First-principles data

* tetragonal (P42/nmc) phase of Hf$_{0.5}$Zr$_{0.5}$O$_2$ doped with La on 6.25% of cation sites, with 1.56% of the O sites vacant for charge compensation, clamped to the polar phase's (111) plane at +2% biaxial strain, in its own lowest orientation, one quasi-random Hf15Zr15La2O63 cell: GGA-PBEsol (remark: the same calculation in r2SCAN+rVV10 missed its lab check; the tetragonal cell is distorted, and is tetragonal only on average) mean static permittivity (at fixed strain) 34.5, static permittivity normal to the film (at fixed strain, with its fourfold axis at about 55° to the film's normal) 29.4, lowest principal static permittivity (at fixed strain) 22.6, middle principal static permittivity (at fixed strain) 33.0, highest principal static permittivity (at fixed strain) 47.8
* polar o-ZrO$_2$ with 6.25% of the cations replaced by Al and 1.56% of the O sites left vacant as compensation, stress-free, one quasi-random Zr30Al2O63 cell: r²SCAN mean static permittivity (at fixed strain) 29.7, static permittivity along the long axis a (at fixed strain) 21.2, static permittivity along b (at fixed strain) 29.5, static permittivity along the polar axis c (at fixed strain) 38.4
* RP-structured Ca$_3$Hf$_2$O$_7$, (001) film at -2% biaxial strain, space group Cmc21, the ideal Ruddlesden-Popper cell's axes a ≤ b, single domain at 0 K and fixed strain: DFT-LDA (remark: not checked against measurements) mean static permittivity 23.7, static permittivity normal to the film 26.3, static permittivity along a 22.4, static permittivity along b 22.4, static permittivity along c 26.3
* tetragonal (P42/nmc) HfO2 with Y on 3.12% of the cation sites and Nb on 3.12% of the cation sites, stress-free, one quasi-random Hf30YNbO64 cell: HSE (remark: the same calculation in r2SCAN+rVV10 missed its lab check; functionals disagree widely) mean static permittivity (at fixed strain) 74.2, lowest principal static permittivity (at fixed strain) 18.1, middle principal static permittivity (at fixed strain) 91.4, highest principal static permittivity (at fixed strain) 113.1